Simulation summary

β-Ga$_2$O$_3$, Ga-site Bi, defect charge +2, Ga site with CN = 6, host d(Ga–O) = 1.94–2.07 Å by DFT-r2SCAN (remark: such values missed their lab check, which had only other elements) → initial-state Ga 2p binding-energy shift from the perfect crystal (mean over 4 atoms 3.2 Å from the defect's centre) 0.89 eV, initial-state Ga 2p binding-energy shift from the perfect crystal (one atom 3.4 Å from the defect's centre, the lower in value of 2 sorts there) 0.74 eV, initial-state Ga 2p binding-energy shift from the perfect crystal (mean over 2 atoms 3.4 Å from the defect's centre, the higher in value of 2 sorts there) 0.88 eV
gallium arsenide (GaAs), native As interstitial, defect charge of +1 by DFT-r2SCAN (remark: such values missed their lab check, which had only other elements; one k-point can split like atoms by about 0.3 eV) → initial-state Ga 2p binding-energy shift from the perfect crystal (one atom 2.3 Å from the defect's centre) 0.23 eV, initial-state Ga 2p binding-energy shift from the perfect crystal (mean over 2 atoms 3.0 Å from the defect's centre) 0.17 eV, initial-state Ga 2p binding-energy shift from the perfect crystal (one atom 3.2 Å from the defect's centre) 0.39 eV, initial-state Ga 2p binding-energy shift from the perfect crystal (mean over 2 atoms 4.1 Å from the defect's centre) 0.16 eV, initial-state Ga 2p binding-energy shift from the perfect crystal (mean over 2 atoms 4.2 Å from the defect's centre) 0.42 eV, initial-state Ga 2p binding-energy shift from the perfect crystal (one atom 5.0 Å from the defect's centre) 0.39 eV
gallium nitride (GaN), pair made of N-site P and a native Ga interstitial, defect charge of +1 by DFT-r2SCAN (remark: such values missed their lab check, which had only other elements) → initial-state Ga 2p binding-energy shift from the perfect crystal (one atom 1.2 Å from the defect's centre) 1.07 eV, initial-state Ga 2p binding-energy shift from the perfect crystal (one atom 2.1 Å from the defect's centre) 0.87 eV, initial-state Ga 2p binding-energy shift from the perfect crystal (one atom 2.3 Å from the defect's centre, the lower in value of 2 sorts there) 0.60 eV, initial-state Ga 2p binding-energy shift from the perfect crystal (one atom 2.3 Å from the defect's centre, the higher in value of 2 sorts there) 0.79 eV, initial-state Ga 2p binding-energy shift from the perfect crystal (one atom 3.0 Å from the defect's centre) 0.62 eV, initial-state Ga 2p binding-energy shift from the perfect crystal (one atom 3.1 Å from the defect's centre) 0.65 eV
monoclinic indium gallium zinc oxide (InGaZnO$_4$) [P2/m], pair made of Ga-site Al and Zn-site Li, host with row-type Ga–Zn order, defect in charge state q = -1 by DFT-r2SCAN (remark: such values missed their lab check, which had only other elements) → initial-state Ga 2p binding-energy shift from the perfect crystal (one atom 2.7 Å from the defect's centre) -0.36 eV, initial-state Zn 2p binding-energy shift from the perfect crystal (one atom 2.8 Å from the defect's centre, the lower in value of 2 sorts there) -0.42 eV, initial-state Zn 2p binding-energy shift from the perfect crystal (one atom 2.8 Å from the defect's centre, the higher in value of 2 sorts there) -0.32 eV, initial-state Ga 2p binding-energy shift from the perfect crystal (one atom 2.8 Å from the defect's centre) -0.47 eV, initial-state Zn 2p binding-energy shift from the perfect crystal (one atom 4.3 Å from the defect's centre) -0.33 eV, initial-state Ga 2p binding-energy shift from the perfect crystal (one atom 4.3 Å from the defect's centre) -0.22 eV